Computed values

ordered Mg0.5Zn0.5Si0.5Ge0.5O3 (space group R3), neutral vacant Ge site, supercell of 40 atoms
functional: revPBE
total spin moment per cell: 4 μ_B
maximum atom-resolved spin moment: 0.546 μ_B

HfTiPtSe6 (space group P3m1), neutral vacant Ti site, 36-atom cell, μi = μi(pure element)
functional: optB88-vdW
remark: doubtful: it includes the strain energy of another functional's geometry
formation energy: 5.1 eV

Ti2ReB2 (space group P4/mbm), F substituting for B, 25% F
functional: WC
electronic density of states near the Fermi level (within about 0.4 eV): 0.318 states/eV per atom

SnSTe (space group P3m1), As on the S site (site 1 of 2), substituted fraction x = 1/8
functional: PBE+D3
electronic density of states near the Fermi level (within about 0.4 eV): 0.401 states/eV per atom